{"compound": "monoclinic HfO2", "system": "strontium-for-hafnium substitution adjacent to a nitrogen-for-oxygen substitution", "method": "HSE06", "remark": "the host may rearrange around N_O–Sr_Hf(+4); N_O–Sr_Hf(+4) may not be converged", "net spin moment (charge +4) [μB]": 1}